{"compound": "monoclinic Pt₅Cu", "space_group": "C2/m", "method": "DFT (r2SCAN)", "shortest Pt–Cu distance [Å]": 2.70, "d_NN(Pt–Pt) [Å]": 2.71}
{"compound": "tetragonal KAgCoBr₄", "space_group": "I-4", "method": "r²SCAN+U+rVV10", "hole eff. mass (ab plane) [m_e]": 3.0, "hole effective mass along c [m_e]": 2.5}
{"compound": "tetragonal YCoIn₅", "space_group": "P4/mmm", "method": "DFT (r2SCAN)", "ρλ along the worst axis [×10⁻¹⁶ Ω m²]": 29.1}
{"compound": "triclinic V₄O₃F₉", "space_group": "P1", "method": "r²SCAN+U shifted to the HSE06 gap", "computed energy difference ΔE (absorption onset minus band gap) [eV]": 0.22, "direct absorption onset at α = 10 μm⁻¹ [eV]": 2.86, "linear absorption coefficient (direct transitions, 589 nm) [per μm]": 0.00, "ideal solar cell efficiency η (thickness L = 0.5 μm, direct absorption) [%]": 9.8}
{"compound": "trigonal CsRb₃Zn₂F₉", "space_group": "P-3m1", "method": "hybrid DFT (HSE06)", "computed E_g (one spin channel) [eV]": 7.03}
{"compound": "monoclinic MnFeSi₂O₆", "space_group": "C2/c", "method": "r²SCAN+U", "density of states effective mass for electrons [m_e]": 0.58, "effective conduction band density of states (300 K) [cm⁻³]": 1.1e+19, "splitting between the lowest CB and the next like-spin CB [eV]": 0.61, "effective hole mass [m_e]": 15, "density of states effective mass of holes [m_e]": 10, "effective density of states in the valence band at 300 K [cm⁻³]": 7.9e+20}
{"compound": "triclinic MgMn₂GaO₆", "space_group": "P1", "method": "r²SCAN+U", "ratio of bulk modulus to shear modulus": 2.25, "longitudinal speed of sound [km s⁻¹]": 7.87, "shear wave velocity [km s⁻¹]": 4.16, "average elastic wave velocity v_m [km s⁻¹]": 4.65, "T_D [K]": 648, "minimum phonon thermal conductivity [W m⁻¹ K⁻¹]": 2.0}
{"compound": "monoclinic CoSnAs", "space_group": "P2₁/c", "method": "DFT (r2SCAN)", "wavelength of the reflectance dip [nm]": 510, "minimum reflectance of the dip [%]": 52}
{"compound": "triclinic LiUVO₆", "space_group": "P-1", "method": "r²SCAN + spin-orbit coupling", "r2SCAN-calculated gap including spin-orbit effects [eV]": 2.23}
{"compound": "Na4Fe2O5", "space_group": "P21/c", "method": "r²SCAN+U", "E above hull [meV/atom]": 9, "crystallographic density D_x [g/cm3]": 3.20}
{"compound": "orthorhombic FeCrO₂Cl₂", "space_group": "Pmm2", "method": "r²SCAN+U+rVV10", "shortest Cr–O distance [Å]": 1.97, "shortest Fe–O distance [Å]": 1.98, "shortest Cr–Cl distance [Å]": 2.33, "shortest Fe–Cl distance [Å]": 2.37}
{"compound": "rhombohedral Ca₄MgTe₅", "space_group": "R-3m", "method": "r²SCAN+rVV10", "stiffness coefficient c11 [GPa]": 76.3, "stiffness coefficient c12 [GPa]": 24.6, "stiffness coefficient c13 [GPa]": 28.3, "stiffness coefficient c33 [GPa]": 74.4, "stiffness coefficient c44 [GPa]": 32.5, "stiffness coefficient c14 [GPa]": 6.1}
{"compound": "rhombohedral Ti₆CTe", "space_group": "R-3m", "method": "DFT (r2SCAN)", "reflectance at 450 nm [%]": 54, "reflectance at 550 nm [%]": 57, "reflectance at 633 nm [%]": 55, "reflectance at 650 nm [%]": 54}
{"compound": "cubic YMgCuZn", "space_group": "F-43m", "method": "DFT (r2SCAN)", "σ_abs/V for a small spherical nanoparticle in water at λ = 400–700 nm [μm²/μm³]": 20, "σ_abs/V for a small spherical nanoparticle in water at λ = 700–1350 nm [μm²/μm³]": 5.8}
{"compound": "InIrO4", "space_group": "I41md", "method": "DFT (r2SCAN)", "EFG tensor eigenvalue V_zz for In [×10²¹ V/m²]": 14.4, "In-site field-gradient asymmetry parameter": 0.38, "size of the In NMR quadrupolar coupling C_Q [MHz]": 270, "highest zero-field quadrupole resonance frequency of the In nuclei [MHz]": 44.4}
{"compound": "orthorhombic Cr₂FeIr", "space_group": "Pmmm", "method": "DFT (r2SCAN)", "magnetic moment per atom [Bohr magnetons per atom]": 0.79}